Formula, Symmetry, Case, Method, Remark, Result
HfTiZr2O8, P-1, -, MACE-MPA-0 (machine-learned potential), doubtful: the cell and its end members may not have kept one structure, energy of mixing from HfZrO4 and TiZrO4 in the P21/c structure 8.732 meV/atom
Ga2AlBAs4, P3m1, "(11-20) surface plane, 3.8 Å thick", PBEsol, -, ionization energy 5.3 eV
Ni2GeSi, Pmc21, "(010) surface, 11.2 Å film", PET-OMat-S (machine-learned potential), -, surface energy 1.8 J/m2
thortveitite-type manganese(II) pyrophosphate, -, -, WC, not the ground state, net magnetic moment 0.9 μB/atom
InTeI, P21/c, "2D slab, 2-layer", r²SCAN+D3(BJ), -, electron affinity 4.5 eV
Sn2GeSe6, P-31m, "2D slab, 2-layer", r²SCAN+D3(BJ), -, mean distance to the nearest neighbour 2.605 Å; height between the outermost atoms 9.323 Å; mean spacing of the layers 6.233 Å
Pb3S2Se, C2/m, "(100) surface, 19.3 Å film", PW91, -, ionization energy 4.5 eV
sodium carbonate, P-1, "neutral O vacancy defect (site 1 of 2), 36-atom host supercell, chemical potentials taken from the elemental phases", PBE, -, formation energy 4.5 eV